First-principles data

reaction RuCl2(CO)3(g) + H2O(g) → Ru(s) + 3 CO(g) + 1/2 O2(g) + 2 HCl(g) by r2SCAN+rVV10//rev-vdW-DF2 (remark: this method missed its lab check, putting depositions too far uphill) → ΔE_elec of reaction 4.92 eV, reaction Gibbs energy at 200 °C with all gaseous species at partial pressures of 1 bar 2.32 eV, reaction Gibbs energy at 300 °C with all gaseous species at partial pressures of 1 bar 1.85 eV, reaction Gibbs energy at 400 °C with all gaseous species at partial pressures of 1 bar 1.39 eV